gaseous NbCp(CO)4, 10 Pa in 100 Pa of N2 by unimolecular rate theory on ωB97M(2)//PBE0-D3(BJ) (remark: the same calculation in ωB97M-V missed its lab check on main-group rates; the fastest channel needs a change of spin, so may be far slower; a ground state's spin is unsure) -> log10 of the upper limit to the total single-step unimolecular decomposition rate in s⁻¹ at 100 °C -7.8, log10 of the upper limit to the total single-step unimolecular decomposition rate in s⁻¹ at 200 °C -2.1, log10 of the upper limit to the total single-step unimolecular decomposition rate in s⁻¹ at 300 °C 1.6, log10 of the upper limit to the total single-step unimolecular decomposition rate in s⁻¹ at 400 °C 4.2, temperature giving an upper bound of 0.01 s⁻¹ on the total first-order rate constant for one-step unimolecular decomposition 205 °C
gaseous Al(CH3)Br2, 10 Pa in 100 Pa of N2 by unimolecular rate theory on ωB97M-V//PBE0-D3(BJ) (remark: this method missed its lab check on main-group rates) -> log10 of the upper limit to the total single-step unimolecular decomposition rate in s⁻¹ at 100 °C -31.4